| Crystal | Space group | Functional | Bulk modulus [GPa] |
|---|---|---|---|
| Hf4RuAlC2 | No. 187 | PET-OMat-S (machine-learned potential) | 152 |